First-principles data

As measured, unstrained Nb2AlC (MAX phase, P63/mmc) has a = 3.1, c = 13.8 Å. As measured, unstrained Nb2AlC (P63/mmc) has a density of 6.5 g/cm³ (theoretical density from lattice parameters).
Q: What does GGA-PBE give for Nb$_{2}$AlC MAX phase (P6$_{3}$/mmc) (biaxially strained by -1% in the (11-20) plane)?
A: The a-axis length is 3.099 angstrom, the cell length c is 13.79 angstrom, the calculated density is 6.454 g/cm^3, the mean nearest-neighbour distance is 2.341 angstrom, the distance from aluminum to the closest atom in its first coordination shell is 2.851 angstrom and the largest Al–ligand distance in the first coordination shell is 3.139 angstrom.